Computed values

Crystal & Space group & System & Functional & Remark & Result \\
\hline
Mg₂AlO₂(BO₃) & #55 & - & DFT (r2SCAN) & - & Mg-projected mean phonon frequency 362 1/cm; Al-projected mean phonon frequency 400 1/cm; B-projected mean phonon frequency 920 1/cm; O-projected mean phonon frequency 526 1/cm \\
tetragonal CsAgCl₂ & - & hole-type charge carriers & r2SCAN + spin-orbit coupling & - & Seebeck coefficient at 900 K and a carrier concentration of 1e+18 cm⁻³ 776 uV/K; Seebeck coefficient at 900 K and a carrier concentration of 1e+19 cm⁻³ 578 uV/K; Seebeck coefficient at 900 K and a carrier concentration of 1e+20 cm⁻³ 379 uV/K; Seebeck coefficient at 900 K and a carrier concentration of 1e+21 cm⁻³ 180 uV/K \\
TiSnO₄ & #119 & - & DFT (r2SCAN) & without LO-TO splitting & highest optical phonon frequency at Γ 780 1/cm \\
potassium hexacyanoplatinate & #162 & - & DFT (r2SCAN) & - & K c-axis RMS displacement at 298 K 0.209 Å; √⟨u_⊥c²⟩ of K at 298 K 0.181 Å; Pt c-axis RMS displacement at 298 K 0.139 Å; √⟨u_⊥c²⟩ of Pt at 298 K 0.158 Å; C c-axis RMS displacement at 298 K 0.178 Å; √⟨u_⊥c²⟩ of C at 298 K 0.184 Å \\
Rb2SnO2 & P212121 & holes & r2SCAN + spin-orbit coupling & - & peak τ-scaled power factor σS²/τ at 300 K 4.7 ×10¹⁰ W/(m K² s); peak τ-scaled power factor σS²/τ at 600 K 9.5 ×10¹⁰ W/(m K² s); peak τ-scaled power factor σS²/τ at 900 K 12 ×10¹⁰ W/(m K² s) \\
AuGeS & #31 & - & DFT (r2SCAN) & - & avg. on-site spring constant k of Au 120 N/m; avg. on-site spring constant k of Ge 140 N/m; avg. on-site spring constant k of S 94 N/m \\
copper zinc silicon selenide & #82 & for T = 300 K & DFT (r2SCAN) & - & 50% thermal conductivity accumulation frequency at 100 nm grain size 45 1/cm; 90% thermal conductivity accumulation frequency at 100 nm grain size 92 1/cm \\
rhombohedral silver tantalate & #161 & - & DFT (r2SCAN) & - & max. e31,f (clamped film) 5.34 C/m²; energy harvesting figure of merit in the optimum orientation 8.8 GPa \\